Simulation summary

Interstitial Co (Coᵢ) in baddeleyite-type HfO₂ (charge +2, spin 1/2, about Ci symmetry, nucleus: Hf with 7 O at 2.02 to 2.27 Å, 3.29 Å from the atom with the most spin, mean of 2 alike) was studied in DD-PBE0 on HSE06 geometries (remark: hardly checked against measurements for such a metal; the isotropic part lacks core polarization), where its isotropic ¹⁷⁷Hf hyperfine coupling a equals 2.18 MHz and its axial ¹⁷⁷Hf hyperfine coupling b (A∥ = a + 2b) equals 0.17 MHz.